Calculated properties

1. polar o-phase (Pca21) Hf$_{0.5}$Zr$_{0.5}$O$_{2}$ (001) film with 6 layers of metal ions and vacuum on both sides, polar axis c, Hf and Zr in alternate planes, 1×2 cell, with 2 × (OH⁻ added on the positive face and H⁺ added on the negative face), doped with 2 Y for Hf and 1 O vacancy per 53 Å² cell, dopants in the outermost cation layer at the polarization's positive face: LDA on r2SCAN+rVV10 geometries (remark: not checked against measurements; includes a lasting rearrangement of the host; sensitive to the arrangement of H) change on doping in the vacuum-level step (polarization's positive face minus polarization's negative face) 0.07 eV
2. a free-standing (001) film of 6 cation layers cut from polar orthorhombic (Pca21) ZrO2, polar axis c, 1×2 cell, with 2 × (OH⁻ added on the positive face and H⁺ added on the negative face), doped with 1 Ge for Zr per 53 Å² cell, dopants in the outermost cation layer at the polarization's negative face: PBEsol on r2SCAN+rVV10 geometries (remark: not checked against measurements; sensitive to the arrangement of H) change on doping in the vacuum-level step (polarization's positive face minus polarization's negative face) -0.96 eV
3. a free-standing (001) film of 6 cation layers cut from polar orthorhombic (Pca21) HfO2, polar axis c, 1×2 cell, with 2 × (OH⁻ added on the positive face and H⁺ added on the negative face), doped with 1 La for Hf and 1 F for O per 52 Å² cell, dopants in the outermost cation layer at the polarization's negative face: PBEsol on r2SCAN+rVV10 geometries (remark: not checked against measurements; sensitive to the arrangement of H) change on doping in the vacuum-level step (polarization's positive face minus polarization's negative face) 0.20 eV
4. polar o-phase (Pca21) HfO$_{2}$ (001) film with 6 layers of metal ions and vacuum on both sides, polar axis [001], 1×2 slab with 2 OH⁻ added to the positively poled face and 2 H⁺ to the negatively poled face, 2 Hf replaced by In and 1 O removed per 52 Å² cell, In in the outermost cation layer of the negatively poled face: LDA on r2SCAN+rVV10 geometries (remark: not checked against measurements; sensitive to the arrangement of H) change on doping in the vacuum-level step (polarization's positive face minus polarization's negative face) -0.13 eV
5. a free-standing (001) film of 6 cation layers cut from polar orthorhombic (Pca21) HfO2, polar axis c, 1×2 cell, with 2 × (OH⁻ added on the positive face and H⁺ added on the negative face), doped with 1 Ce for Hf per 52 Å² cell, dopants in the middle layers: r2SCAN on r2SCAN+rVV10 geometries (remark: not checked against measurements; includes a lasting rearrangement of the host; sensitive to the arrangement of H; its sign can depend on which middle layer the dopants took) change on doping in the vacuum-level step (polarization's positive face minus polarization's negative face) 0.20 eV
6. polar o-phase (Pca21) Hf$_{0.5}$Zr$_{0.5}$O$_{2}$ (001) film with 6 layers of metal ions and vacuum on both sides, polar axis c, Hf and Zr in alternate planes, 1×2 cell, with 2 × (OH⁻ added on the positive face and H⁺ added on the negative face), doped with 1 Ti for Hf per 53 Å² cell, dopants in the middle layers: PBEsol on r2SCAN+rVV10 geometries (remark: not checked against measurements; sensitive to the arrangement of H; its sign can depend on which middle layer the dopants took) change on doping in the vacuum-level step (polarization's positive face minus polarization's negative face) 0.12 eV
7. a free-standing (100) film of 6 cation layers cut from polar orthorhombic (Pca21) Hf0.5Zr0.5O2, polar axis c, Hf and Zr in alternate planes, 1×2 cell, bare, doped with 2 N for O and 1 O vacancy per 51 Å² cell, dopants in the middle layers: r2SCAN on r2SCAN+rVV10 geometries (remark: not checked against measurements; the doped film is only metastable; its sign can depend on which middle layer the dopants took) change on doping in the vacuum-level step (face with the higher vacuum level before doping minus face with the lower vacuum level before doping) -0.21 eV
8. a free-standing (001) film of 6 cation layers cut from polar orthorhombic (Pca21) Hf0.5Zr0.5O2, polar axis c, Hf and Zr in alternate planes, 1×2 cell, with 2 × (OH⁻ added on the positive face and H⁺ added on the negative face), doped with 1 Ge for Hf per 53 Å² cell, dopants in the middle layers: LDA on r2SCAN+rVV10 geometries (remark: not checked against measurements; sensitive to the arrangement of H; its sign can depend on which middle layer the dopants took) change on doping in the vacuum-level step (polarization's positive face minus polarization's negative face) 0.44 eV
9. polar o-phase (Pca21) ZrO$_{2}$ (001) film with 6 layers of metal ions and vacuum on both sides, polar axis c, 1×2 cell, with 2 × (OH⁻ added on the positive face and H⁺ added on the negative face), doped with 2 N for O and 1 O vacancy per 53 Å² cell, dopants in the outermost cation layer at the polarization's negative face: r2SCAN+rVV10 (remark: not checked against measurements; sensitive to the arrangement of H) change on doping in the vacuum-level step (polarization's positive face minus polarization's negative face) -1.08 eV
10. polar o-phase (Pca21) Hf$_{0.5}$Zr$_{0.5}$O$_{2}$ (001) film with 6 layers of metal ions and vacuum on both sides, polar axis c, Hf and Zr in alternate planes, 1×2 cell, with 2 × (OH⁻ added on the positive face and H⁺ added on the negative face), doped with 1 La for Hf and 1 interstitial H per 53 Å² cell, dopants in the middle layers: r2SCAN on r2SCAN+rVV10 geometries (remark: not checked against measurements; includes a lasting rearrangement of the host; sensitive to the arrangement of H; its sign can depend on which middle layer the dopants took) change on doping in the vacuum-level step (polarization's positive face minus polarization's negative face) -0.99 eV